DFT results

We ran r2SCAN meta-GGA on cubic LiEu₂Ir [Fm3̄m] and found that its D_calc is 9.13 g cm⁻³, its energy relative to competing phases is 49 meV/atom, its atomization energy per atom is 3.55 eV per atom and its Fermi-level density of states is 1.08 per eV per atom.
We ran r²SCAN+U on Cs2CoO3 [C2] and found that its D_calc is 4.21 g cm⁻³ and its energy relative to competing phases is 90 meV/atom.
We ran r²SCAN+rVV10 on cubic RbMnH₃ [Pm3̄m] and found that its D_calc is 3.57 g cm⁻³, its energy relative to competing phases is 44 meV/atom and its atomization energy per atom is 2.41 eV per atom.
When CuMn2O4 (Fd-3m) is measured, the density is 5270 kg/m³, or 5.27 g/cm³. We ran r2SCAN meta-GGA on CuMn2O4 [C2/m] and found that its D_calc is 5.50 g cm⁻³, its energy relative to competing phases is 16 meV/atom, its atomization energy per atom is 4.81 eV per atom and its Fermi-level density of states is 0.28 per eV per atom.
When GdMgAu2 [P63/mmc] is calculated with DFT (PBE), the D_calc is 10.86 g cm⁻³, the energy relative to competing phases is -23 meV/atom, the atomization energy per atom is 3.58 eV per atom and the Fermi-level density of states is 0.75 per eV per atom.
We ran DFT (PBE) on orthorhombic Au₃GaSCl₄ [Cmcm] (no spin) and found that its D_calc is 4.19 g cm⁻³ and its atomization energy per atom is 2.87 eV per atom.
When rhombohedral AsP₃S₄ [R3m] is calculated with r²SCAN+D4, the D_calc is 2.20 g cm⁻³ and the energy relative to competing phases is 204 meV/atom.
We ran r²SCAN+rVV10 on tetragonal sodium bismuth sulfide [I4₁/amd] and found that its D_calc is 5.34 g cm⁻³, its energy relative to competing phases is 22 meV/atom and its atomization energy per atom is 3.33 eV per atom.
In the lab, NaFeO2 (phase not stated) shows a density of 4.05 g/cm³. When monoclinic sodium ferrite [P2₁/c] is calculated with r²SCAN+U, the D_calc is 3.41 g cm⁻³ and the energy relative to competing phases is 39 meV/atom.
When CaCuF4 [I4/mcm] is calculated with DFT (PBE), the D_calc is 3.79 g cm⁻³, the energy relative to competing phases is -10 meV/atom and the atomization energy per atom is 4.41 eV per atom.
Measurements on La4O4Se3 (Amm2) find a density of 6.19 g/cm³ (single crystal, directly measured density). When triclinic La₄O₄Se₃ [P1̄] is calculated with r²SCAN+rVV10, the D_calc is 6.16 g cm⁻³, the energy relative to competing phases is 9 meV/atom and the atomization energy per atom is 6.46 eV per atom.
We ran r²SCAN+U on tetragonal Ba₂CeMoO₆ [P4/mnc] and found that its D_calc is 6.51 g cm⁻³ and its energy relative to competing phases is 11 meV/atom.